Task: estimate the PET-OMat-S (machine-learned potential) result for Ti3Pd3Ge2Si (P-62m).
Answer: incompressibility 152 GPa

Q: What does r2SCAN give for a neutral Pt monovacancy in rhombohedral YPt2Al (R-3m, no. 166) (supercell of 32 atoms)?
A: The D(E) averaged from about 0.4 eV below to about 0.4 eV above EF is 0.458 states/eV per atom.

Task: estimate the PBEsol result for a rhombohedral Co2Pd2Ni(11-20) slab (R3m, no. 160) (6.5-Å-thick slab).
Answer: net magnetic moment μ 1.01 μB per atom

Q: What does r2SCAN give for an orthorhombic Ag6ZnSn2(110) slab (Immm, no. 71) (11.4-Å-thick slab)?
A: The D(E) averaged from about 0.2 eV below to about 0.2 eV above EF is 0.342 states/eV per atom.